Simulation summary

According to r2SCAN, an O atom (bonded to 1 Ga and 2 Zn; 3.06 Å from the defect) at an O vacancy holding one H (charge +1; as H on metal; the missing O was bonded to 2 Ga and 1 Zn; nearest metals Ga at 1.9 Å, Zn at 2.0 Å, Ga at 2.5 Å, Ga at 2.5 Å and Zn at 3.5 Å) in amorphous Ga-Zn-O with Ga:Zn = 2:1 (remark: such values missed their lab check; a learned potential made the glass; includes a lasting rearrangement of the glass) has a ¹⁷O quadrupole coupling C_Q (eQV_zz/h) of 5.10 MHz and an EFG tensor asymmetry of 0.31.